Simulation summary

compound & space group & case & functional & remark & result \\
\hline
a-InGaZnO (In:Ga:Zn = 4:1:1) & - & In atom (bonded to 6 O at 2.06 to 2.33 Å) (the higher in coupling of 2 such), non-defective cell, melt-quench realization 4 & HSE06 on r²SCAN geometries & such values missed their lab check, which had only other elements; a learned potential made the glass & ¹¹⁵In quadrupolar coupling constant C_Q 112 MHz \\
Sn impurity at the hcp Ru (11-21)[1-100] symmetric tilt GB & - & substituted for Ru, areal solute concentration 1.19 atoms/nm² & PBEsol + Landauer transport & the same calculation in r2SCAN missed its lab check on pure metals' clean boundaries; may not be converged & RA_doped − RA_clean 0.117 fΩ m²; RA product 0.515 fΩ m²; mean electron reflection probability 44.5 %; G/A (Landauer) 0.8651 ×10¹⁵ S/m² \\
wurtzite zinc monoxide & P6$_3$mc, hexagonal & arsenic replacing oxygen, lowest-energy configuration for each charge state & DD-r²SCAN & not checked against measurements & lowest diagonal component of the elastic dipole tensor in its principal axes, for charge state -1 and a Fermi level at the valence band edge (positive if it swells the crystal) 15.2 eV; intermediate principal value of the elastic dipole tensor (positive = expansive) for charge state -1, Fermi level at the VBM 15.2 eV; largest principal value of the elastic dipole tensor in charge state -1 with the Fermi level at the VBM (positive for lattice expansion) 15.9 eV \\
monoclinic zirconium(IV) oxide & P2$_1$/c, monoclinic & $\mathrm{Ar_{i}}$ diffusion, path: the lowest for long-range travel within one plane, charge 0 & DFT (r2SCAN) & not checked against measurements & lowest principal component of the activation elastic dipole tensor, transition state minus the orientation average of the ground state (positive if the crystal expands) -1.2 eV; middle eigenvalue of ΔP = P$_{saddle}$ − ⟨P$_{ground}$ state⟩, with ⟨ ⟩ the average over orientations (positive for lattice expansion) 13.8 eV; ΔP$_{max}$, largest principal elastic dipole of the transition state after subtracting the orientation-averaged ground-state dipole (positive for dilatation of the crystal) 26.6 eV \\
(130) twin boundary in monoclinic HfO$_2$ & - & - & DFT (r2SCAN) & a lower structure may exist & r$_{min}$(Hf–Hf) 3.26 Å; minimum Hf-O distance 1.94 Å; r$_{min}$(O–O) 2.31 Å \\
reaction CuO(dmap)* → Cu(dmap)* + O* on Cu(111) & - & dmap: 1-dimethylamino-2-propoxide & optB88-vdW//rev-vdW-DF2 & the same calculation in rev-vdW-DF2 missed its lab check; the saddle has no imaginary mode on a rigid slab & intrinsic activation energy of the surface step, from the adsorbed reactant 0.27 eV \\
TiSi$_2$ (titanium disilicide) & P6$_2$22, hexagonal & glide by [0001] on the (01-10) slip plane, interplanar spacing 0.66 Å at the slip plane & PBEsol on r²SCAN geometries & not checked against measurements & unstable stacking fault energy γ$_{usf}$ with relaxation only normal to the slip plane 2768 mJ/m² \\
thermal RhAl ALD (substrate: Al/Rh-terminated RhAl(110), dose order: [RhCl(CO)$_2$]2, Al(CH$_3$)$_3$, H$_2$) & - & doses: 10 Pa for 2 s then 100 Pa for 10 s then 100 Pa for 10 s, with 5 s purges & a mean-field microkinetic model on r²SCAN+rVV10//rev-vdW-DF2 (worse than guessing on published processes) & this model missed its lab check; growth from the precursor alone may be false; the model has no sink for the precursor's carbon, so any that stays limits growth; no sign that the precursor is stable; near this end, the cycles swing, perhaps falsely, and their mean is taken & upper temperature limit of the ALD window (scanned from 50 to 400 °C) 350 °C \\